Simulation summary

Formula  Space group  Case  Functional  E_form [eV atom⁻¹]
tetragonal LiBeP  P4/nmm, no. 129  -  HSE  -0.66
rhombohedral MnCr2TiS6  R3, no. 146  -  r²SCAN  -1.14
tetragonal CaY3Au6  P4/mmm, no. 123  -  r²SCAN  -0.84
triclinic Fe3O2(SO4)2  P-1, no. 2  -  r²SCAN  -1.49
KLiTiF6  P4/nmm  no spin  r2SCAN+U  -3.49
tetragonal VIr3  I4/mmm, no. 139  -  GGA-PBE  -0.45
SrZn2  P63/mmc  -  r²SCAN  -0.20
rhombohedral KNiAsO4  R-3, no. 148  -  r2SCAN+rVV10  -1.63